{"compound": "MgTi2Co3", "space_group": "P4/mmm", "method": "r2SCAN", "mean net atomic charge of Mg from Bader analysis [e]": 1.55, "mean net atomic charge of Ti from Bader analysis [e]": 1.32, "mean net atomic charge of Co from Bader analysis [e]": -1.40}